DFT results

- BiNaO₆Tc₂ (space group R3): HSE06 theoretical energy gap 2.26 eV
- AlCuSe₄Zn₂ (space group I4̄2m): HSE06 net magnetic moment μ 0.00 μB/atom